crystal  symmetry  system  theory  remark  result
ScAlNb₂O₈ (scandium aluminum niobium oxide)  C222, No. 21  -  MS2  doubtful: it includes the strain energy of another functional's geometry  formation energy from the elements -3.08 eV atom⁻¹
intermetallic CoNiAl  I4mm, No. 107  uniaxial strain ε = +1.5% along [110]  DFT (PBE)  -  cell volume per atom 11.7 Å³ per atom
ordered Ge₀.₂₅Si₀.₇₅C  P3m1, No. 156  biaxial ε_∥ = +1.5%, (0001) plane  PET-MAD-S 1.6 (machine-learned potential)  -  E(ε) − E(0) 8.034 meV per atom; mean biaxial stress (tension positive) 7.762 GPa
Sr₂SnTiO₆ (strontium tin titanium oxide)  Pmm2, No. 25  -  SevenNet-0 (machine-learned potential)  -  cell volume per atom 13.2 Å³ per atom
intermetallic MnFePt₆  P4/mmm, No. 123  -  revTPSS  -  magnetic moment 1.10 μ_B/atom
ordered Sn₀.₇₅Ge₀.₂₅Se₂  P2/m, No. 10  -  rev-vdW-DF2  -  cell volume per atom 25.4 Å³ per atom
K₅Sr₂P₃ (potassium strontium phosphide)  Fmmm, No. 69  -  PBE+D3(BJ)  doubtful: it includes the strain energy of another functional's geometry  formation energy from the elements -0.53 eV atom⁻¹
half-Heusler HfPtGe  F-43m  -  HSE06 hybrid DFT  -  calculated E_g^dir 2.125 eV
Sr3Rh2S7  I4/mmm  -  DFT (PBE)  -  average DOS within approximately ±0.4 eV of the Fermi level 0.513 states/eV per atom
Ga₄As₃Bi  Pmm2, No. 25  biaxial ε_∥ = +1.5%, (001) plane  DFT (PBEsol)  -  cell volume per atom 25.1 Å³ per atom
Ga₃Al₂InN₃P₃  P31m, No. 157  -  PET-MAD-S 1.6 (machine-learned potential)  without LO-TO splitting  top zone-centre optical mode 579 cm⁻¹
MoC  P63/mmc  -  DFT (PBEsol)  -  average DOS within approximately ±0.4 eV of the Fermi level 0.357 states/eV per atom
intermetallic MnFePd₃Co₃  P2/m, No. 10  -  DFT (PBEsol)  -  theoretical density 10.05 g/cm^3; mean nearest-neighbor separation 2.556 Å; cell parameter a 5.216 Å; b-axis lattice constant 3.667 Å; unit-cell parameter c 5.241 Å; conventional unit cell angle β 91.26 degrees
ordered Ta₀.₅Nb₀.₅ZrSi₂  Pmmm, No. 47  -  DFT (PBE)  -  cell volume per atom 16.9 Å³ per atom
SnHf₃O₈ (tin hafnium oxide)  P3m1, No. 156  biaxial ε_∥ = +1%, (0001) plane  DFT-LDA  -  cell volume per atom 29.2 Å³ per atom
WC-type vanadium carbide  -  (0001) biaxial strain, ε_∥ = +2%, ε_⊥ = 0  r2SCAN meta-GGA  without LO-TO splitting  top zone-centre optical mode 487 cm⁻¹